We ran r2SCAN on r2SCAN+rVV10 geometries on the reaction Hf-O + NH3 → Hf-NH2 + H-O of one molecule with one Hf-O bond in amorphous HfAl2O5 (at one 1.96 Å bond picked for a low product, with the attacked Hf bonded to 6 O, and the leaving O to 2 Hf at an angle of 139° to the bond) (remark: the same calculation in r2SCAN+rVV10 missed its lab check on reaction energies; a learned potential made the glass; other bonds change too; the search is unsure in glasses with a metal) and found that its reaction energy ΔE referenced to the isolated molecule and the bare glass, negative if favorable is -0.20 eV. When the elementary step Ru(cyclo[CH$_2$CHCHCHCHCH])(ads) → Ru(ads) + cyclo[CH$_2$CHCHCHCHCH](ads) on Ru(10$\bar{1}$5) at an O precoverage of 11.8 nm⁻² (surface cell area 1.35 nm²) is calculated with RPBE//rev-vdW-DF2 (remark: this method puts whole depositions too far uphill; the layer rearranges into a higher form than its reference, and a lower one may exist; an adsorbed state may be short-lived; the search may have missed a lower arrangement of the layer), the reaction energy for separately adsorbed reactants and products is -0.11 eV. We ran RPBE//rev-vdW-DF2 on the reaction NH$_3$(a) + I(a) → NH$_2$(a) + HI(a) on Ni/Si-terminated (010) NiSi (axis setting b < a < c) (remark: not checked against measurements) and found that its reaction energy for separately adsorbed reactants and products is 1.27 eV. When the reaction Al(dmap)I* → AlI* + dmap* on Al/Cu-terminated η2-CuAl(001) (axes b < c < a) (dmap: 1-dimethylamino-2-propoxide) is calculated with optB88-vdW//rev-vdW-DF2 (remark: this method puts whole depositions too far uphill), the reaction energy for separately adsorbed reactants and products is 0.45 eV. When the reaction Pt(CO)* → Pt* + CO* on Pt(111) is calculated with r2SCAN+rVV10//rev-vdW-DF2 (remark: this method puts whole depositions too far uphill), the reaction energy for separately adsorbed reactants and products is 0.17 eV. When the reaction Si-O + H2S → Si-SH + H-O of one molecule with one Si-O bond in porous OSG (SiCOH) network of composition Si$_{27}$C$_{18}$O$_{45}$H$_{54}$ with three Si atoms for every two methyl groups (one bond chosen as representative, 1.62 Å long, coordination 3 O + 1 C at the attacked Si and 2 Si at the leaving O, angle at that O 141°) is calculated with r2SCAN on r2SCAN+rVV10 geometries (remark: the same calculation in r2SCAN+rVV10 missed its lab check on reaction energies; the glass is a bond-switching model), the reaction energy ΔE referenced to the isolated molecule and the bare glass, negative if favorable is 0.95 eV. When the reaction Si-O + HF → Si-F + H-O of one molecule with one Si-O bond in amorphous CaMgSi2O6 (at one 1.6 Å bond picked as typical, with the attacked Si bonded to 4 O, and the leaving O to 1 Si, 1 Mg and 1 Ca at angles of 118° and 144° to the bond) is calculated with r2SCAN on r2SCAN+rVV10 geometries (remark: the same calculation in r2SCAN+rVV10 missed its lab check on reaction energies; a learned potential made the glass; other bonds change too; the search is unsure in glasses with a metal; the molecule splits at another bond first), the reaction energy ΔE referenced to the isolated molecule and the bare glass, negative if favorable is -0.13 eV. We ran RPBE//rev-vdW-DF2 on the formation of CHCHCHCHCH(ad) from an adsorbed Cp ligand on (100)-oriented iridium (remark: not checked against measurements) and found that its reaction energy for separately adsorbed reactants and products is 0.38 eV. When SiH$_4$* + F* → SiH$_3$* + HF* on Si-terminated TaSi$_2$(10$\bar{1}$2) with a F precoverage of 15.7 per nm² (surface cell area 1.53 nm²) is calculated with RPBE//rev-vdW-DF2 (remark: not checked against measurements; the surface itself rearranges; the layer rearranges into a lower form than its reference; an adsorbed state may be short-lived; it may split as it lands; the layer rearranges into a higher form than its reference, and a lower one may exist; the layer has a lower arrangement that the search missed; the search may have missed a lower arrangement of the layer; may include a further rebuilding of the surface), the reaction energy for separately adsorbed reactants and products is 1.55 eV. We ran r2SCAN+rVV10//rev-vdW-DF2 on the reaction CH3CHCH2N(CH3)CH3* → CH3CHCHN(CH3)CH3* + H* on Al-terminated Ni2Al3(10-11) (remark: not checked against measurements) and found that its reaction energy for separately adsorbed reactants and products is -0.07 eV. We ran RPBE//r2SCAN+rVV10 on the reaction O-H* + O-Al(acac)2* → (O)2Al(acac)* + Hacac (later ligand exchange; following O-H* + Al(acac)3 → O-Al(acac)2* + Hacac; the grafted Al is bonded to one O of the surface) on non-crystalline SiO$_2$ bearing 4.1 surface OH groups per nm² (1.45 nm² supercell) (remark: not checked against measurements; may be largely strain; one patch of a glass that a learned potential made) and found that its reaction energy ΔE with the products at infinite separation is 0.64 eV, its energy change to the adsorbed products, before desorption is 0.80 eV and its E$_{des}$ of the gas-phase product is -0.16 eV. When the reaction Sn-O + HCl → Sn-Cl + H-O of one molecule with one Sn-O bond in glassy SnO$_2$ (for one representative 2.22 Å Sn–O bond, attacked Sn coordinated by 7 O, leaving O by 3 Sn, at 113° and 139° to the breaking bond) is calculated with rev-vdW-DF2 on r2SCAN+rVV10 geometries (remark: the same calculation in r2SCAN+rVV10 missed its lab check on reaction energies; a learned potential made the glass; other bonds change too; the search is unsure in glasses with a metal; the molecule falls apart with no barrier; the attacked bond doesn't fully break), the reaction energy ΔE referenced to the isolated molecule and the bare glass, negative if favorable is 2.10 eV. When the dissociation of adsorbed TiF$_3$ into adsorbed TiF$_2$ and F on Si/Ti-terminated C54 TiSi$_2$(131) (a < b < c setting) is calculated with RPBE//rev-vdW-DF2 (remark: this method puts whole depositions too far uphill), the reaction energy for separately adsorbed reactants and products is 0.02 eV. We ran rev-vdW-DF2//r2SCAN+rVV10 on the reaction SiH2CH3* → SiH2* + CH3* (decomposition of an adsorbed fragment; the group's CH3 moves to a surface Si atom that is two bonds from its site, and its Si atom bonds to a surface Ge atom that is two bonds from its site) at the two atoms of one dimer (Si-SiH2CH3 and Si-H) on otherwise clean Si0.5Ge0.5(001)-2×1, strained to the lattice of Si (−2.0%) (2.36 nm² cell) (remark: not checked against measurements; one random arrangement of the alloy; the reference surface relaxed to a lower form) and found that its reaction energy to the product, at the best site found is -0.19 eV. When the reaction AlMe2* → AlMe* + Me* (further dissociation; following AlMe3 → AlMe2* + Me*; the grafted Al is bonded to two Si of the surface) on clean Si(100) p(2×2) with buckled dimers (1.18 nm² supercell) is calculated with HSE06-D3(BJ)//r2SCAN+rVV10 (remark: not checked against measurements), the reaction energy is -0.80 eV and the reaction energy (to the product, at the best site found) is -1.26 eV. When the reaction W-O + HCl → W-Cl + H-O of one molecule with one W-O bond in glassy WO$_3$ (lowest among the bonds of this kind examined) is calculated with r2SCAN on r2SCAN+rVV10 geometries (remark: the same calculation in r2SCAN+rVV10 missed its lab check on reaction energies; a learned potential made the glass; its cells are open ones, with large voids; the search is unsure in glasses with a metal), the reaction energy ΔE referenced to the isolated molecule and the bare glass, negative if favorable is -1.05 eV.